Simulation summary

We ran r²SCAN on ZrNa₂I₆ [P3̄1m, No. 162] and found that its ΔE_f is -1.22 eV atom⁻¹.
We ran r2SCAN, from the optical spectrum on YRuSiH [P4/nmm] (wavelength: 633, thickness: 10) and found that its plasma frequency of the conduction electrons is 3.45 eV.